First-principles data

indium(II) telluride, sheet, biaxially strained in plane by +1%; HSE06 hybrid DFT; calculated electronic band gap 1.80 eV